Formula	Symmetry	Case	Method	V/N [Å^3/atom]
ReSnS2Se2	P3m1, no. 156	-	r²SCAN+D3(BJ)	21.6
GaInNSb	Cm, no. 8	-	vdW-DF-cx	20.6
Mn2DyHo4Sb	I4/mcm, no. 140	-	DFT-PBE	25.1
ordered Sn0.125Si0.875C	R3m, no. 160	+1% strain applied along the [11-20] axis	DFT-PBE	11.3
Cu5In3O4	C2/m, no. 12	external pressure of 5 GPa	DFT-PBE	15.3
Li2Zn3Te4	P-43m	+0.8% biaxial strain in the (111) plane	PET-MAD-S 1.6 (machine-learned potential)	26.9
ordered W0.5Mo0.5TaS4	P3m1, no. 156	external pressure of 2 GPa	rev-vdW-DF2	17.9
AlFeLa2O6	P4/mmm, no. 123	-	MACE-MPA-0 (machine-learned potential)	11.7